Formula & Symmetry & Case & Theory & Remark & Result \\
\hline
alpha-aluminum(III) oxide & No. 167 & Cu at the Al position, charge -1, spin 1/2, about C1 symmetry, nucleus: Al with 6 O at 1.84 to 2.00 Å, 2.77 Å from the atom with the most spin & HSE06 & - & ²⁷Al quadrupolar coupling constant 1.81 MHz; electric field gradient asymmetry parameter 0.53; Voronoi atomic spin population ρ -0.001 electrons \\
wurtzite AlN & P63mc & interstitial C, charge +3, spin 1/2, about C3v symmetry, nucleus: Al with 3 N at 1.83 to 1.85 Å, 3.86 Å from the atom with the most spin, mean of 3 alike & HSE06 & this charge is never the stable one; a lower, rearranged state exists & ²⁷Al quadrupolar coupling constant 26.7 MHz; electric field gradient asymmetry parameter 0.13; Voronoi atomic spin population ρ 0.007 electrons; integrated p spin density inside the atomic PAW sphere 0.001 electrons; Nd↑ − Nd↓ in the atom's PAW sphere 0.001 electrons \\